Computed values

- gas-phase reaction Al(C2H5)2Br → Al(C2H5)2 + Br: a collision-limit estimate on CCSD(T)//PBE0-D3(BJ) with Lindemann falloff (remark: not checked against measurements) log k upper limit (base 10, k in s⁻¹) at 300 °C and 100 Pa N2 -23.5
- thermal ALD, film: NiSi, starting surface: NiSi(111), mixed Ni/Si termination, pulse sequence: Ni(CH2CHCH2)2, SiCl4, H2, doses: 10 Pa for 2 s then 100 Pa for 10 s then 100 Pa for 10 s, with 5 s purges: a mean-field microkinetic model on RPBE//rev-vdW-DF2 (worse than guessing on published processes) (remark: this model missed its lab check; growth from the precursor alone may be false; the model has no sink for the precursor's carbon, so any that stays limits growth; no growth of NiSi, with solid C favoured; that may be false, as this functional puts deposition too far uphill; not yet steady) net Ni atom uptake per ALD cycle at 200 °C 0.011 atoms/nm², net Si atom uptake per ALD cycle at 200 °C 0.00 atoms/nm²
- NiSi2 (space group Fm-3m, cubic), freestanding (100) thin film (t = 0.45 nm), 3 atomic layers, symmetric Si termination: r2SCAN separation of atomic planes 1 and 2 from the top after relaxation 1.355 Å, separation of atomic planes 2 and 3 from the top after relaxation 1.355 Å
- bond-breaking step that turns adsorbed CH2CHCH into adsorbed CHCHCH plus hydrogen adatom on Hf/N-terminated HfN(100): optB88-vdW//rev-vdW-DF2 (remark: the same calculation in rev-vdW-DF2 missed its lab check; the program warned about an electronic state) activation energy from the adsorbed reactant 0.97 eV
- ZB GaAs, Cd replacing Ga (CdGa): DD-RSH-CAM (remark: this method missed its lab check) highest stable charge state 0.00 e, minimum stable charge state -1 e
- Ca-alloyed RP Sr3Ti2O7 (1 Sr → Ca per 2 f.u.), fully relaxed, space group P1: r2SCAN+rVV10 (remark: not checked against measurements) mean Sr–X distance (X = bonded atom) 2.678 Å, shortest Sr bond length 2.421 Å, effective number of nearest neighbors around Sr 9.7, maximum displacement d_max of Sr from its ideal site 0.05 Å, mean Ca–X distance (X = bonded atom) 2.532 Å, shortest Ca bond length 2.407 Å
- TaN/o-Hf0.5Zr0.5O2/TaN stack in short circuit ((001)-oriented Pca2_1 film, Ta-terminated (111) electrodes), 6 cation layers, ordered alloy, rock-salt TaN strained to match the film, abrupt interfaces, single domain, polarization referenced to cubic fluorite: LDA on r2SCAN+rVV10 geometries (remark: the same calculation in HSE06 missed its lab check; the film is so thin that its interfaces distort its middle; an electrode reconstructed) E_C − E_F at the interface that the polarisation points away from 0.83 eV, n-type Schottky barrier with polarisation pointing towards the interface 1.36 eV, p-type Schottky barrier with polarisation pointing away from the interface 3.21 eV, hole injection barrier at the electrode to which the polarization points 2.68 eV
- 3C-SiC (space group F-43m, cubic), Ca replacing C (CaC), off-site Ca, q = +3, total spin moment 1 μ_B: PBEsol (partly with r2SCAN force constants) + T-matrix (remark: not checked against measurements; the defect's scattering is probably a little low; a weak resonance can come from the cell's size; leaves out scattering by the defect's spin or reorientation; from a small supercell, whose images affect the defect strongly) resonance frequency for phonon scattering 3.3 THz
- amorphous indium gallium zinc oxide with an atomic ratio of In:Ga:Zn = 2:1:3, Ga atom (with a share of the trapped electrons; neighbours O at 1.86, 1.90 and 1.98 Å; nearest metal In at 2.62 Å; 3.84 Å from the defect) at interstitial H (charge -1; as a hydroxyl; nearest metals Zn at 2.4 Å, Zn at 2.5 Å, In at 2.6 Å, In at 2.6 Å and In at 2.7 Å): HSE06 on r2SCAN geometries (remark: such values missed their lab check; a learned potential made the glass; metals trap two of the electrons, and in HSE06 such forms are almost never as stable as charge +1; includes a lasting rearrangement of the glass) C_Q (e²qQ/h) of ⁷¹Ga 28.0 MHz, η (EFG) 0.22
- Si(100)-(2×1), with one Cl on each dimer atom, reaction Cl* + Ge2H6 → H* + GeH2(GeH3)Cl, 1.18 nm² cell, gas at 10 Pa: transition-state theory on HSE06-D3(BJ)//r2SCAN+rVV10 (remark: r2SCAN+rVV10 missed its lab check on sticking probabilities) Arrhenius activation energy for reaction from the adsorbed state (250 °C) 1.49 eV, decadic logarithm of the rate coefficient in s⁻¹ for reaction out of the adsorbed state at 250 °C -2.9, log10 of the back-reaction rate constant in s⁻¹ at 250 °C 1.8, decadic logarithm of the reaction probability per incident molecule at 250 °C -16.2
- SiO2 (space group P3_121, trigonal), trigonal α-quartz lattice, 1D strain along the (10-10) plane normal, transverse lattice vectors frozen: RPBE (remark: not checked against measurements; the crystal gives way abruptly) ideal strength under uniaxial strain (first maximum of the true stress) 43.4 GPa, engineering strain at the peak of the tensile stress–strain curve 30.8 %
- decomposition of RuF4* to RuF3* + F* over aluminum-terminated RuAl(100) with preadsorbed carbon (7.4 atoms/nm²), 1.07 nm² of surface per periodic cell: RPBE//rev-vdW-DF2 (remark: the layer has a lower arrangement that the search missed; the surface itself rearranges; the layer rearranges into a lower form than its reference; the search may have missed a lower arrangement of the layer; further bonds break past the saddle) transition-state energy relative to that on the clean surface, both referenced to the gas phase 0.40 eV
- gaseous MoCl2I, name: dichloroiodomolybdenum: r2SCAN-D4//ωB97X-D3(BJ) (remark: not checked against measurements; probably a little low, as the bonds to iodine come out too short) EA (vertical) 1.88 eV, vertical electron detachment energy of the anion 2.94 eV
- a-HfO2 slab with 6.7 surface OH per nm², reaction O-H* + HfCl4 → O-HfCl3* + HCl at a full inhibitor layer of (dimethylamino)trimethylsilane (bound by SiMe3(NMe2) + H* → SiC3H9* + C2H7N; 2.5 per nm²), less one molecule per cell,, cell footprint 1.19 nm²: ωB97M-V//r2SCAN+rVV10 (remark: not checked against measurements; from a constrained structure, not a true saddle; one patch of a glass that a learned potential made; the products lie above the transition state) energy of the transition state with respect to the separated reactants -0.92 eV, ΔE_TS = E_TS(with inhibitor) − E_TS(without inhibitor), best site on each surface 0.68 eV
- gas-phase dissociative electron attachment e⁻ + Ru(Me-amd)2(CO) → Ru(Me-amd)2⁻ + CO, Me-amd: N,N'-dimethylacetamidinato: ωB97M-V//ωB97X-D3(BJ) (remark: not checked against measurements; far from the other functionals; the double hybrid and the other functionals disagree) E_th (thermochemical, 0 K) 1.27 eV
- Mg and Mo co-doped wurtzite AlN (12.5% and 4.17% of cation sites, respectively), zero pressure, single Al40Mg6Mo2N48 SQS realization, uniform (no nucleation or domain walls) switching through the layered hexagonal structure: HSE06 on r2SCAN+rVV10 geometries (remark: not checked against measurements) polarization reversal barrier 136.6 meV per formula unit